{"formula": "SnO2 (bulk)", "sg": "P42/mnm", "case": "etch reaction SnO2(s) + 4 CH3SH(g) → Sn(SCH3)4(g) + 2 H2O(g)", "xc": "HSE06-D3(BJ)//r²SCAN+rVV10", "remark": "only r2SCAN+rVV10 has a lab check's verdict", "ΔE_overall per atom removed [eV]": -0.06}
{"formula": "IrH(PF3)4* → Ir(PF3)4* + H* on Ir(111) already carrying 5.0 × 10¹⁴ O adatoms/cm²", "case": "surface cell area 1.61 nm²", "xc": "rev-vdW-DF2", "remark": "this method missed its lab check on clean surfaces' barriers; any barrier to entering the layer is left out; the saddle is mainly another motion than the bond's breaking", "TS energy vs. gas-phase reactant [eV]": -0.17}
{"formula": "OH-terminated amorphous SiO2 (4.1 OH nm⁻²)", "case": "reaction O-H* + O-Pd(acac)* → (O)2Pd* + Hacac (later ligand exchange; following O-H* + Pd(acac)2 → O-Pd(acac)* + Hacac; the grafted Pd is bonded to one O and one OH of the surface), 1.45 nm² supercell", "xc": "r²SCAN+rVV10", "remark": "not checked against measurements; may be largely strain; one patch of a glass that a learned potential made", "volatile by-product desorption energy [eV]": 2.77}
{"formula": "reaction HCOOH* → HCO* + OH* on Ru(0001) precovered with 1.3 dmbd per nm²", "case": "1.59 nm² cell, dmbd: 2,3-dimethylbutadiene", "xc": "harmonic transition-state theory on RPBE//rev-vdW-DF2", "log10(k1/s⁻¹), forward step, T = 200 °C": 6.6, "log10(k1/s⁻¹), forward step, T = 300 °C": 7.6, "log10(k1/s⁻¹), forward step, T = 400 °C": 8.3}
{"formula": "S-adsorbed Au(100) (θ = 11.9 S/nm², initially adsorbate-free surface)", "case": "removal of one surface atom as Au(g), 1.34 nm² surface cell", "xc": "RPBE//r²SCAN+rVV10", "remark": "not checked against measurements; a rebuilt layer, which a real surface needn't reach; an upper bound", "ΔE_rem (minimum over sites found, any ligands supplied by the surface) [eV]": 3.20}
{"formula": "extra In atom at an interstitial site near the amorphous HfO2/amorphous In3GaZn2O8 interface", "case": "1.0 Å into the amorphous HfO2 from interface 1, bonded to 4 O at charge +3, bonded to 1 In + 3 O at charge +1", "xc": "r²SCAN", "remark": "one site in one model; includes a wider rearrangement of the stack; not converged with the cell's size; the same calculation in HSE06 missed its lab check", "thermodynamic transition level ε(+3/+1) relative to the valence band maximum of amorphous In3GaZn2O8 [eV]": 0.80}
{"formula": "surface step MoBr4* + H* → MoBr3* + HBr* on the Si-terminated (112) surface of tetragonal MoSi2 with 7.3 pre-adsorbed H per nm²", "case": "surface cell area 1.24 nm²", "xc": "rev-vdW-DF2", "remark": "this method missed its lab check on clean surfaces' barriers; the surface itself rearranges; the layer rearranges into a higher form than its reference, and a lower one may exist; only an estimate, as no saddle converged", "ETS − EIS, with the reactants adsorbed separately as the initial state [eV]": 1.90}
{"formula": "Li/Ta co-doped rocksalt AlN with 8.33% Li and 8.33% Ta on the cation sites", "case": "zero external stress, random alloy modelled by one Al40Li4Ta4N48 SQS", "xc": "r²SCAN+rVV10", "volume per cation site [Å^3]": 17.10}
{"formula": "bare Ta(110)", "case": "ordered monolayer of the amine C18H39N (R-NH2 → RNH2*, R = octadecyl), 4.35 molecules per nm², 1 per cell", "xc": "optB88-vdW on rev-vdW-DF2 geometries", "remark": "not checked against measurements; noisy by about 0.05 eV", "Φ_bare [eV]": 4.99}
{"formula": "argutite (germanium dioxide)", "case": "Cr substituting for Ge, lowest-energy structure taken separately for each charge", "xc": "r²SCAN", "remark": "not checked against measurements", "ΔV_rel (q = -1, EF = EV) [Å^3]": 3.2, "V_rel (q = -1, EF = CBM) [Å^3]": -5.0}
{"formula": "InP (indium phosphide)", "case": "Cd substituting for In complexed with N substituting for P, net charge -1 e", "xc": "r²SCAN", "remark": "such values missed their lab check, which had only other elements; one k-point can split like atoms by about 0.3 eV", "initial-state contribution to the In 3d XPS binding-energy shift from the pristine crystal, averaged over 3 atoms 2.8 Å from the defect centre [eV]": -0.10, "initial-state contribution to the P 2p XPS binding-energy shift from the pristine crystal, averaged over 3 atoms 3.3 Å from the defect centre [eV]": -0.51, "initial-state contribution to the P 2p XPS binding-energy shift from the pristine crystal, averaged over 5 atoms 4.2 Å from the defect centre [eV]": -0.22, "initial-state contribution to the In 3d XPS binding-energy shift from the pristine crystal, averaged over 5 atoms 4.4 Å from the defect centre [eV]": -0.34, "initial-state contribution to the P 2p XPS binding-energy shift from the pristine crystal, averaged over 3 atoms 5.0 Å from the defect centre [eV]": -0.20}
{"formula": "Sc replacing one Si atom at a depth of 3.1 Å in Ni-terminated δ-Ni2Si(100)", "case": "b < a < c setting", "xc": "BEEF-vdW on rescaled rev-vdW-DF2 geometries", "remark": "the same calculation in rev-vdW-DF2 missed its lab check on pure metals; run without spin, though it may be magnetic; metastable, as a structure with a displaced host atom lies lower", "energy of the impurity at this site relative to the same kind of site 3.5 Å deep (negative means more stable here) [eV]": -0.06}